{"compound": "AlN", "system": "Ti atom occupying an Al lattice site (Ti_Al), charge 0, spin 1/2, about Cs symmetry, nucleus: Al with 4 N at 1.87 to 1.90 Å, 3.13 Å from the atom with the most spin, mean of 2 alike", "method": "r²SCAN on HSE06 geometries", "remark": "the isotropic part lacks core polarization", "isotropic ²⁷Al hyperfine coupling a [MHz]": 12.3, "axial ²⁷Al hyperfine coupling b (A∥ = a + 2b) [MHz]": 1.01}